DFT results

When an O vacancy with added F (charge 0; spin moment 1 μB; 1.0 Å into the amorphous SiO2 from the interface at the Si face (0001) of 4H-SiC; nearest its centre are F at 0.1 Å, Si at 1.7 Å and Si at 2.2 Å) in a stack of 4H-SiC with SiO2 films on its polar faces is calculated with PBEsol on HSE06 geometries (remark: atoms' shifts narrowly missed their lab check; one small model of the interface), the defect-induced initial-state Si 2p CLS of a single atom at 1.7 Å from the centre of the defect is 0.64 eV, the defect-induced initial-state Si 2p CLS of a single atom at 2.2 Å from the centre of the defect is -0.09 eV, the mean initial-state O 1s core-electron binding energy shift (ΔCEBE) induced by the defect on 2 atoms lying 2.6 Å from its centre is 0.45 eV, the defect-induced initial-state O 1s CLS of a single atom at 2.7 Å from the centre of the defect is 0.42 eV, the defect-induced initial-state C 1s CLS of a single atom at 2.8 Å from the centre of the defect is 0.20 eV and the defect-induced initial-state C 1s CLS of a single atom at 2.9 Å from the centre of the defect is 0.17 eV.